r²SCAN shifted to the HSE06 gap gives CuNbO3 (P-1) a long-wavelength limit of the optical refractive index n_∞ of 2.53, an ε_inf of 6.39, a refractive index n (λ = 589 nm) of 2.87, a birefringence Δn at long wavelengths of 0.335, a birefringence at 589 nm of 0.685 and a direct optical absorption onset E_onset at 1 μm⁻¹ of 2.55 eV.
DFT (r2SCAN) gives Y3Mg2Au3Cd (Amm2) a product of resistivity and electron mean free path along the least favourable axis of 26.6 ×10⁻¹⁶ Ω m².
DFT (r2SCAN) predicts that Mg14CdZnO16 (P4/mmm, No. 123) has a modulus of rigidity of 119 GPa, a Young's modulus of elasticity of 289 GPa, a ν of 0.21, a crystal density of 4.17 g/cm^3, a bulk modulus (K) of 166 GPa and a universal anisotropy index (5G_V/G_R + K_V/K_R − 6) of 0.17.
r²SCAN+rVV10 gives patronite VS4 (C2/c) a mean Bader charge on vanadium atoms of 1.50 e and a mean Bader charge on sulfur atoms of -0.37 e.